Calculated properties

r2SCAN with HSE06 band edges run on Si (100)–Ti2Cu3 interface (remark: this method failed its lab check) finished: Schottky barrier to the conduction band = 0.36 eV, Schottky barrier to the valence band = 0.76 eV
r2SCAN+rVV10 with HSE06 band edges run on Cu (110) (Fm-3m) on an Al2TiO5 (010) (Cmcm) substrate (remark: this method failed a lab check: a barrier's change between two metals on one substrate) finished: Schottky barrier to the conduction band = 0.55 eV, Schottky barrier to the valence band = 4.17 eV
r2SCAN+rVV10 with HSE06 band edges run on interface between Ir (111) and Ti-terminated CaTiO3 (010) finished: Schottky barrier to the conduction band = 0.91 eV
r2SCAN with HSE06 band edges run on β-Ga2O3 (100)–TaIr interface (remark: this method failed its lab check) finished: Schottky barrier to the conduction band = 0.09 eV, Schottky barrier to the valence band = 4.09 eV